amorphous multicomponent oxide with In, Ga and Zn cations in a mole ratio of 2:3:1, In atom (bonded to 6 O; 3.69 Å from the defect) at interstitial H (charge -1; as a hydroxyl; nearest metals Zn at 2.2 Å, In at 2.4 Å, In at 2.6 Å, In at 2.8 Å and Ga at 3.3 Å)
functional: HSE06 on r2SCAN geometries
remark: such values missed their lab check, which had only other elements; a learned potential made the glass; metals trap two of the electrons, and in HSE06 such forms are almost never as stable as charge +1
quadrupole coupling constant C_Q of ¹¹⁵In: -200 MHz